First-principles data

compound, symmetry, theory, result
MoCr3Ge4, R3, DFT-PBEsol, bulk modulus B0 175 GPa
Hg(NO3)2(001) surface, P4_2/nmc, r2SCAN+rVV10, semi-local DFT ionization potential (IP) 8.22 eV; CBM depth below vacuum (semi-local functional) 5.58 eV
Mg9Sb2AsN3, P-3m1, "HSE06 with spin-orbit coupling where it matters, at 300 K", HSE06 density-of-states hole mass mdh 0.52 m0
ScNbN2(10-10) surface, P6_3/mmc, DFT-r2SCAN, E_vac − EF 3.19 eV